BiMgRaH (P3m1) | HSE | ΔE_f: -0.7 eV atom⁻¹
CuZrP2 (P4/nmm) | HSE | DOS within ~0.2 eV of E_F: 0.260 states/eV per atom
PbAlNb6 (Pm-3) | r²SCAN | cell volume per atom: 18 Å³ per atom
CoMoNb6 (Pmmm) | MACE-MPA-0 (machine-learned potential) | ΔE_f: 0.0 eV atom⁻¹
Li2LaYS4 (I-4m2) | r²SCAN | cell volume per atom: 22 Å³ per atom
Zn4O3S (I-42m) | HSE | cell volume per atom: 14 Å³ per atom
stannite-type CZTS, +2.25% strain along the [110] axis, no transverse cell relaxation | DFT-LDA | E_strain: 4.030 meV/atom | σ_uniaxial (tensile > 0): 2.929 GPa
MgSbTe2Br (C2/m), in the MgSbTe2I lattice | evGW@r2SCAN | theoretical VBM–CBM gap: 2.1 eV